DFT results

ScAlGaN3 (space group C2/c)
functional: PBE
calculated smallest direct gap: 2.255 eV

CaMg7Sn4 (space group P-43m)
functional: PBE
remark: without LO-TO splitting
highest zone-center phonon: 264 cm-1

WGeSi (space group Cm)
functional: r2SCAN
density of states within about 0.2 eV of the Fermi level: 0.108 states/eV per atom

NbTiCN (space group P3m1)
functional: MACE-MPA-0 (machine-learned potential)
volume: 11 Å³/atom